Calculated properties

At the r2SCAN+SOC level, the (001) surface of Ti3MoC3 in Cmcm (10.7 Å film) shows a calculated band gap of 0.0 eV.

According to GGA-PBEsol, HfIrCoIn in Imm2 has an average volume per atom of 16 Å3/atom.